r²SCAN gives a tungsten-for-lutetium substitution in zircon lutetium orthovanadate (substituted fraction x = 1/6) a net magnetic moment of the simulation cell (spin only) of 3 μB.
PBEsol+SOC gives Gd substituting for Ta (site 1 of 2) in BiTaO4 (P-1) (1 in 4) a net magnetic moment of the simulation cell (spin only) of 6.954 μB, a maximum spin magnetic moment on a single atom of 6.721 μB and a largest single-atom μ_orb (magnitude) of 0.014 μB.
LAK predicts that neutral sodium on the zinc site (site 2 of 3) in KNaZn3O4 (Cm, monoclinic) (calculated in a cell of 27 atoms) has a net magnetic moment of the simulation cell (spin only) of 0.975 μB and a maximum spin magnetic moment on a single atom of 0.266 μB.
MVS predicts that N substituting for O in LuGaB2O6 (R-3) (16.7% N) has a net magnetic moment of the simulation cell (spin only) of 1 μB and a maximum spin magnetic moment on a single atom of 0.590 μB.
rVV10 predicts that a germanium-for-bismuth substitution in HBiSe2O6 (Cmc21, orthorhombic) (substituted fraction x = 1/4) (remark: doubtful) has a net magnetic moment of the simulation cell (spin only) of 0.500 μB and a maximum spin magnetic moment on a single atom of 0.085 μB.
PBEsol+U predicts that a vanadium-for-titanium substitution in K2TiO3 (potassium metatitanate) (Cmcm, orthorhombic) (substituted fraction x = 1/6) has a net magnetic moment of the simulation cell (spin only) of 1 μB and a maximum spin magnetic moment on a single atom of 1.000 μB.
r²SCAN gives a vanadium-for-chromium substitution in MgCoCrS4 (Imma, orthorhombic) (substituted fraction x = 1/4) a net magnetic moment of the simulation cell (spin only) of 11 μB and a maximum spin magnetic moment on a single atom of 2.852 μB.
r²SCAN gives a molybdenum-for-silver substitution in Ag2CO3 (silver carbonate) (P21/m, monoclinic) (substituted fraction x = 1/12) a net magnetic moment of the simulation cell (spin only) of 4.917 μB.
LDA predicts that a gallium-for-carbon substitution in Cs2MgFeC6N6 (Fm-3m, cubic) (substituted fraction x = 1/12) has a net magnetic moment of the simulation cell (spin only) of 1 μB and a maximum spin magnetic moment on a single atom of 0.703 μB.
r²SCAN gives a nitrogen-for-oxygen substitution (next to 2 Mo) in MoO3 (molybdenum trioxide) (Pnna, orthorhombic) (substituted fraction x = 1/24) a net magnetic moment of the simulation cell (spin only) of 1 μB and a maximum spin magnetic moment on a single atom of 0.655 μB.
LDA gives a nitrogen-for-oxygen substitution (site 4 of 4) in BaSr2Ti3O9 (P4/mmm, tetragonal) (doped with 11.1% nitrogen) a net magnetic moment of the simulation cell (spin only) of 1 μB and a maximum spin magnetic moment on a single atom of 0.617 μB.
r²SCAN predicts that the neutral hydrogen interstitial in SrSbAsO6 (P312, trigonal) (calculated in a cell of 27 atoms) has a net magnetic moment of the simulation cell (spin only) of 1 μB and a maximum spin magnetic moment on a single atom of 0.189 μB.
vdW-DF-cx gives a niobium-for-magnesium substitution in chalcopyrite magnesium silicon phosphide (substituted fraction x = 1/10) a net magnetic moment of the simulation cell (spin only) of 1.069 μB and a maximum spin magnetic moment on a single atom of 0.682 μB.
PBEsol predicts that Pb substituting for Sc in Sc2C3N6 (R-3c) (1 in 8) has a net magnetic moment of the simulation cell (spin only) of 0.998 μB and a maximum spin magnetic moment on a single atom of 0.140 μB.
r²SCAN gives a neutral Na vacancy in Rb2NaP (P63/mmc) (32-atom cell) a net magnetic moment of the simulation cell (spin only) of 1 μB and a maximum spin magnetic moment on a single atom of 0.258 μB.
N12 gives a rhodium-for-silicon substitution (site 3 of 3) in HP2-silicon disulfide (P21/c, monoclinic) (substituted fraction x = 1/12) a net magnetic moment of the simulation cell (spin only) of 1.001 μB and a maximum spin magnetic moment on a single atom of 0.421 μB.
HSE06 predicts that an antimony-for-tellurium substitution (site 2 of 4) in Mo3VTe8 (Pmm2, orthorhombic) (substituted fraction x = 1/16) (remark: doubtful) has a net magnetic moment of the simulation cell (spin only) of 2.064 μB and a maximum spin magnetic moment on a single atom of 1.786 μB.
PBEsol predicts that a nickel-for-copper substitution in YCuOSe (P4/nmm, tetragonal) (substituted fraction x = 1/8) has a net magnetic moment of the simulation cell (spin only) of 0.983 μB and a maximum spin magnetic moment on a single atom of 0.539 μB.
PBEsol gives Au substituting for W in WAlO4 (C2/m) (1 in 6) a net magnetic moment of the simulation cell (spin only) of 1 μB and a maximum spin magnetic moment on a single atom of 0.439 μB.
r²SCANh gives a bismuth-for-polonium substitution in Cd2SPo (I-42d, tetragonal) (substituted fraction x = 1/8) a net magnetic moment of the simulation cell (spin only) of 1 μB and a maximum spin magnetic moment on a single atom of 0.201 μB.
rVV10 predicts that a gallium-for-hafnium substitution in HfS3 (hafnium trisulfide) (P21/m, monoclinic) (substituted fraction x = 1/8) has a net magnetic moment of the simulation cell (spin only) of 1 μB and a maximum spin magnetic moment on a single atom of 0.136 μB.
LDA predicts that a gallium-for-silicon substitution in orthorhombic barium orthosilicate (substituted fraction x = 1/4) has a net magnetic moment of the simulation cell (spin only) of 0.983 μB and a maximum spin magnetic moment on a single atom of 0.174 μB.
mTASK predicts that the neutral hydrogen interstitial in MnWO4 (manganese tungstate) (Cmcm, orthorhombic) (calculated in a cell of 36 atoms) (remark: not the ground state) has a net magnetic moment of the simulation cell (spin only) of 29 μB and a maximum spin magnetic moment on a single atom of 4.694 μB.
r²SCAN+D3(BJ) gives a lead-for-indium substitution in InGaSeTe (P63mc, hexagonal) (substituted fraction x = 1/8) (remark: doubtful: the moment doesn't fit the electron count, so bands are partly filled on this k-mesh) a net magnetic moment of the simulation cell (spin only) of 0.556 μB and a maximum spin magnetic moment on a single atom of 0.100 μB.